At the revPBE+D3 level, trigonal selenium in P3221, no. 154 (uniaxial [11-20] strain of -1.5%) shows a hole mass (harmonic mean over directions) of 0.304 m_e, an energy relative to the unstrained cell of 0.422 meV/atom and a uniaxial stress, positive in tension of -0.265 GPa. In the lab, unstrained Se (trigonal, P3121) shows a hole mass of 1.4 m_e (density-of-states).